First-principles data

Q: What does HSE06 give for a (001)-oriented surface of gamma-manganese(IV) oxide (C2/m) (10.5-Å-thick slab) (remark: not the ground state)?
A: The EA is 6.84 eV.
In experiments on MnO2 (β, P42/mnm), the electron affinity is 5.29 eV (pyrolytic, n-type, high vacuum after heat treatment).

Q: What does optB88-vdW give for a (010)-oriented surface of HfTiSi (Pnma) (5.5-Å-thick slab)?
A: The workfunction is 3.82 eV.

Q: What does r2SCAN+rVV10 give for the point defect Cu_Mn in Sc₂MnGe₂ (P4/mbm) (on 1 of 6 sublattice sites) (remark: not the ground state)?
A: The DOS near EF (about ±0.4 eV) is 0.526 states/eV per atom, the DOS spin polarization near EF is -11.75 %, the net spin magnetic moment per cell is 18.18 μB and the maximum atom-resolved spin moment is 3.875 μB.

Q: What does PET-MAD-S 1.6 (machine-learned potential) give for Ru4Pt3 (I4/mmm)?
A: The minimum optical phonon frequency ω_min at the Γ point (imaginary modes negative) is 58.88 cm^-1.

Task: estimate the mBEEF result for Cu₂Al (Cmcm) (remark: doubtful: it includes the strain energy of another functional's geometry).
Answer: heat of formation -0.29 eV atom⁻¹
As measured, Cu2Al (phase not stated) has a formation enthalpy of -0.239 eV/atom (298 K).

Task: estimate the PBEsol result for a (112̄0)-oriented surface of CoCu₆Al (R3̄m) (6.0-Å-thick slab).
Answer: total magnetic moment per atom 0.20 μB/atom

Task: estimate the r2SCAN result for TiAu2Zn2 (Cmcm).
Answer: DOS near EF (about ±0.2 eV) 0.389 states/eV per atom

Task: estimate the HSE06 result for the point defect v_Zr⁰ in LaZr₂Ir₂ (I4/mmm) (pure-element reservoirs, 25-atom supercell) (remark: doubtful: it includes the strain energy of another functional's geometry).
Answer: formation energy 3.77 eV